First-principles data

DFT (r2SCAN) gives an O vacancy with added 2 H near the interface of orthorhombic Hf0.5Zr0.5O2(100) on amorphous SiO2 (5.7 Å into the amorphous SiO2 from interface 1) (remark: one site in one model; includes a wider rearrangement of the stack; the same calculation in HSE06 missed its lab check) a (+2/0) charge transition level above the VBM of orthorhombic Hf$_{0.5}$Zr$_{0.5}$O$_{2}$ of 2.54 eV.
HISS predicts that V_O near the orthorhombic Hf$_{0.5}$Zr$_{0.5}$O$_{2}$(100)/amorphous Al$_{2}$O$_{3}$ interface (site 5.9 Å inside orthorhombic Hf$_{0.5}$Zr$_{0.5}$O$_{2}$, counted from interface 1, coordinated to 1 Hf and 2 Zr) (remark: one site in one model; a metastable level in HSE06; the same calculation in HSE06 missed its lab check) has a (+1/0) charge transition level above the VBM of orthorhombic Hf$_{0.5}$Zr$_{0.5}$O$_{2}$ of 4.79 eV, a (0/-1) charge transition level above the VBM of orthorhombic Hf$_{0.5}$Zr$_{0.5}$O$_{2}$ of 5.84 eV and a (-1/-2) charge transition level above the VBM of orthorhombic Hf$_{0.5}$Zr$_{0.5}$O$_{2}$ of 5.78 eV.